First-principles data

Task: estimate the PBE0-D3(BJ)//ωB97X-D3(BJ) result for the ligand redistribution AlCl₃(g) + Si₂H₆(g) → AlHCl₂(g) + SiH₃SiH₂Cl(g) (remark: not checked against measurements).
Answer: ΔH of reaction at 298 K 59.0 kJ/mol